DFT results

Task: estimate the r²SCAN result for the Cl interstitial in Ti (titanium) (space group P6₃/mmc) (under 1 bar each of HCl and H2, if no compound forms) (remark: not checked against measurements).
Answer: common logarithm of the equilibrium Cl-to-host atom ratio in solid solution at 100 °C -9.6, common logarithm of the equilibrium Cl-to-host atom ratio in solid solution at 400 °C -7.7 and common logarithm of the equilibrium Cl-to-host atom ratio in solid solution at 800 °C -6.8

Task: estimate the r²SCAN result for the Cl interstitial in VN (vanadium nitride) (space group P-6m2) (Cl takes a site of N and pushes that atom out, under 1 bar of Cl2, if no compound forms) (remark: not checked against measurements; the lowest interstitial has a host atom off its site, which may take a high barrier to reach; in the undisturbed crystal it would dissolve less, bind to vacancies much more strongly and perhaps move faster; the small cell strains the interstitial, raising its energy).
Answer: common logarithm of the equilibrium Cl-to-host atom ratio in solid solution at 100 °C -121.4, common logarithm of the equilibrium Cl-to-host atom ratio in solid solution at 400 °C -69.4 and common logarithm of the equilibrium Cl-to-host atom ratio in solid solution at 800 °C -45.3

Task: estimate the PBEsol on rescaled RPBE geometries result for the Cl interstitial in Fe (iron) (space group Im-3m) (ferromagnetic, under 1 bar each of HCl and H2, if no compound forms) (remark: not checked against measurements; the small cell strains the interstitial, raising its energy).
Answer: common logarithm of the equilibrium Cl-to-host atom ratio in solid solution at 100 °C -80.2, common logarithm of the equilibrium Cl-to-host atom ratio in solid solution at 400 °C -46.5 and common logarithm of the equilibrium Cl-to-host atom ratio in solid solution at 800 °C -30.8

Task: estimate the r²SCAN result for interstitial Cl in Nb (space group Im-3m) (under 1 bar of Cl2, if no compound forms) (remark: not checked against measurements).
Answer: common logarithm of the equilibrium Cl-to-host atom ratio in solid solution at 100 °C -13.8, common logarithm of the equilibrium Cl-to-host atom ratio in solid solution at 400 °C -9.6 and common logarithm of the equilibrium Cl-to-host atom ratio in solid solution at 800 °C -7.6